Calculated properties

| Compound | Space group | Theory | Average volume per atom [Å³ per atom] |
|---|---|---|---|
| Mn$_{5}$FeAs$_{4}$ | C2/m, monoclinic | DFT-r2SCAN | 16.2 |